Compound & Case & Functional & Remark & Result \\
\hline
4H-SiC & complex formed by a Cl-for-C substitution and a vanadium-for-Si substitution, 4H polytype, charge +1, spin 3/2, on the quasi-cubic site of C and the quasi-cubic site of Si, about Cs symmetry, nucleus: C with 4 Si at 1.87 to 1.89 Å, 5.9 Å from the atom with the most spin & DD-PBE0 on HSE06 geometries & - & isotropic ¹³C hyperfine coupling constant 9.73 MHz; anisotropic ¹³C HFC A$_{aniso}$ (A∥ = A$_{iso}$ + 2A_aniso) 0.43 MHz; net spin within the atom's Voronoi cell 0.026 electrons \\
cubic diamond (C) & substitutional Nb, charge -1, spin 1, about Td symmetry, nucleus: C with 3 C at 1.49 Å and 1 Nb at 1.90 Å, 1.9 Å from the atom with the most spin, mean of 4 alike & r²SCAN on HSE06 geometries & in a test radical the isotropic part was over 25% off the all-electron value & isotropic ¹³C hyperfine coupling constant -9.89 MHz; anisotropic ¹³C HFC A$_{aniso}$ (A∥ = A$_{iso}$ + 2A_aniso) 0.54 MHz \\